formula	symmetry	method	real part of the dielectric constant at a wavelength of 633 nm	imaginary permittivity ε″ at 633 nm
ZrTeSe2	P21/m, no. 11	r²SCAN+rVV10	7.4	12
NbVB4	P6/mmm, no. 191	r2SCAN meta-GGA	-12	14